DFT (r2SCAN) predicts that a statistically disordered mixed crystal of Cu0.062Mg0.938O (Fm-3m) has an average sphere-integrated spin moment magnitude per Cu atom of 0.68 Bohr magnetons.
r²SCAN+rVV10 predicts that a random alloy of Pb0.933Rh0.067Se (Fm-3m) has an average sphere-integrated spin moment magnitude per Rh atom of 0.67 Bohr magnetons.
DFT (r2SCAN) predicts that a statistically disordered mixed crystal of La3Ir0.25Nb0.75O7 (Cmcm) has an average sphere-integrated spin moment magnitude per Ir atom of 0.79 Bohr magnetons.
DFT (r2SCAN) predicts that a statistically disordered mixed crystal of Hf0.75Sc0.25CoGe (Pnma) has an average sphere-integrated spin moment magnitude per Hf atom of 0.05 Bohr magnetons, an average sphere-integrated spin moment magnitude per Sc atom of 0.10 Bohr magnetons and an average sphere-integrated spin moment magnitude per Co atom of 0.92 Bohr magnetons.
DFT (r2SCAN) predicts that a statistically disordered mixed crystal of Hf0.25Zr0.75VSi (P4/nmm) has an average sphere-integrated spin moment magnitude per V atom of 0.30 Bohr magnetons.
DFT (r2SCAN) gives a statistically disordered mixed crystal of NiFe0.75Pt0.25 (P4/mmm) an average sphere-integrated spin moment magnitude per Ni atom of 0.82 Bohr magnetons, an average sphere-integrated spin moment magnitude per Fe atom of 3.07 Bohr magnetons and an average sphere-integrated spin moment magnitude per Pt atom of 0.36 Bohr magnetons.
r²SCAN+U gives a random alloy of CaMo0.25Fe0.75O3 (Pnma) an average sphere-integrated spin moment magnitude per Fe atom of 3.65 Bohr magnetons and an average sphere-integrated spin moment magnitude per O atom of 0.05 Bohr magnetons.
DFT (r2SCAN) gives a statistically disordered mixed crystal of PtFe2.25Cu0.75 (Pm-3m) an average sphere-integrated spin moment magnitude per Pt atom of 0.36 Bohr magnetons, an average sphere-integrated spin moment magnitude per Fe atom of 3.13 Bohr magnetons and an average sphere-integrated spin moment magnitude per Cu atom of 0.09 Bohr magnetons.
r²SCAN+U predicts that a statistically disordered mixed crystal of Al0.75Fe0.25F3 (R-3c) has an average sphere-integrated spin moment magnitude per Fe atom of 4.09 Bohr magnetons.
DFT (r2SCAN) gives a random alloy of Lu2Ru1.75Sn0.25O7 (Fd-3m) an average sphere-integrated spin moment magnitude per Ru atom of 1.18 Bohr magnetons.
DFT (r2SCAN) gives a statistically disordered mixed crystal of Ga0.5Co0.5Pt3 (Pm-3m) an average sphere-integrated spin moment magnitude per Co atom of 2.38 Bohr magnetons and an average sphere-integrated spin moment magnitude per Pt atom of 0.19 Bohr magnetons.
DFT (r2SCAN) gives a statistically disordered mixed crystal of Gd0.75In1.25O3 (Ia-3) an average sphere-integrated spin moment magnitude per Gd atom of 6.84 Bohr magnetons.
r²SCAN+rVV10 predicts that a random alloy of LaCo0.75Ru0.25Si (P4/nmm) has an average sphere-integrated spin moment magnitude per Co atom of 0.63 Bohr magnetons.
r²SCAN+U predicts that a statistically disordered mixed crystal of In0.5Fe1.5O3 (R-3c) has an average sphere-integrated spin moment magnitude per Fe atom of 3.91 Bohr magnetons and an average sphere-integrated spin moment magnitude per O atom of 0.06 Bohr magnetons.
DFT (r2SCAN) predicts that a statistically disordered mixed crystal of FeRh0.5Si0.5 (Pm-3m) (remark: The cell didn't keep the structure that is given, since its atoms moved up to 1.6 Å from their sites and it was strained by 10%, so its values are those of a distorted form) has an average sphere-integrated spin moment magnitude per Fe atom of 2.71 Bohr magnetons, an average sphere-integrated spin moment magnitude per Rh atom of 0.49 Bohr magnetons and an average sphere-integrated spin moment magnitude per Si atom of 0.09 Bohr magnetons.
r²SCAN+U predicts that a statistically disordered mixed crystal of GdSc0.625Ti0.375O3 (Pnma) has an average sphere-integrated spin moment magnitude per Gd atom of 6.84 Bohr magnetons and an average sphere-integrated spin moment magnitude per Ti atom of 0.66 Bohr magnetons.
DFT (r2SCAN) predicts that a random alloy of Ga0.625Fe0.375As (F-43m) has an average sphere-integrated spin moment magnitude per Fe atom of 3.38 Bohr magnetons.
DFT (r2SCAN) predicts that a statistically disordered mixed crystal of Co0.508Ir0.492 (Fm-3m) has an average sphere-integrated spin moment magnitude per Co atom of 2.02 Bohr magnetons and an average sphere-integrated spin moment magnitude per Ir atom of 0.32 Bohr magnetons.
DFT (r2SCAN) predicts that a statistically disordered mixed crystal of Gd1.25Sc0.75O3 (Ia-3) has an average sphere-integrated spin moment magnitude per Gd atom of 6.83 Bohr magnetons.
r²SCAN+U gives a statistically disordered mixed crystal of Al1.5V0.5O3 (R-3c) an average sphere-integrated spin moment magnitude per V atom of 1.48 Bohr magnetons.
r²SCAN+rVV10 predicts that a statistically disordered mixed crystal of Cr0.062Cd0.938Se (P63mc) has an average sphere-integrated spin moment magnitude per Cr atom of 3.43 Bohr magnetons.
DFT (r2SCAN) gives a statistically disordered mixed crystal of FeZr1.5Sn0.5 (I4/mcm) (remark: The cell didn't keep the structure that is given, since it was strained by 8%, so its values are those of a distorted form) an average sphere-integrated spin moment magnitude per Fe atom of 2.41 Bohr magnetons and an average sphere-integrated spin moment magnitude per Zr atom of 0.07 Bohr magnetons.
DFT (r2SCAN) predicts that a statistically disordered mixed crystal of Cu2Cd0.25Mn0.75SiSe4 (Pmn21) has an average sphere-integrated spin moment magnitude per Mn atom of 4.27 Bohr magnetons.
r²SCAN+U predicts that a statistically disordered mixed crystal of CaZr0.875V0.125O3 (Pnma) has an average sphere-integrated spin moment magnitude per V atom of 0.81 Bohr magnetons.